[r2SCAN] Bi substituting for Ge or Si at the CoSi2(001)/Si0.5Ge0.5(001) interface, 1.62×10¹⁴ atoms/cm² (remark: a lone dopant may differ; an idealized interface; this method failed its lab check): ΦBn = 0.29 eV, hole Schottky barrier height = 0.31 eV
[r2SCAN+rVV10 with HSE06 band edges] Cmc21 Ag5SbS4(010) on F-43m AlP(110): valence band offset of Ag5SbS4 with respect to AlP = 0.42 eV, conduction band offset of Ag5SbS4 with respect to AlP = -0.37 eV
[r2SCAN+rVV10 with HSE06 band edges] rhombohedral MgCN2(01-12) on a tetragonal FeF2(110) substrate: valence band offset of MgCN2 with respect to FeF2 = -0.94 eV, conduction band offset of MgCN2 with respect to FeF2 = 0.38 eV
[HSE06 + spin-orbit coupling] interface of GaAs with Al0.875Ga0.125As0.875P0.0625Sb0.0625 (substrate: GaAs(001)): conduction band offset of Al0.875Ga0.125As0.875P0.0625Sb0.0625 with respect to GaAs = 0.106 eV, valence band offset of GaAs with respect to Al0.875Ga0.125As0.875P0.0625Sb0.0625 = 0.389 eV, calculated energy gap of GaAs = 1.304 eV, calculated energy gap of Al0.875Ga0.125As0.875P0.0625Sb0.0625 = 1.800 eV
[r2SCAN] Ta2C on GaN(10-10): interface energy per unit area = 1.09 J m-2
[r2SCAN+rVV10] cubic LaS(100) grown on orthorhombic CuSbS2(001): shortest distance across the interface = 2.78 angstrom, interface dipole = -3.12 eV
[r2SCAN+rVV10] Ni(001) on top of YOF(0001) (rhombohedral oxyfluoride structure): interface spacing = 2.09 angstrom
[r2SCAN+rVV10 with HSE06 band edges] CuZn(110) on top of BaO-terminated BaZrO3(001) (cubic perovskite structure): ΦBn = 2.08 eV